Ir3PtAl4 (space group Pmmm) was studied in N12, where its volume equals 13.6 Å³ per atom. Within revTPSS, BaRu2Sb2 (space group I4/mmm) is found to have a volume of 23.5 Å³ per atom. Within DFT-PBEsol, Pb2OFI (space group Cmme) is found to have a volume of 23.1 Å³ per atom. MoPAs (space group Cmc2_1) was studied in BEEF-vdW, where its volume equals 16.1 Å³ per atom.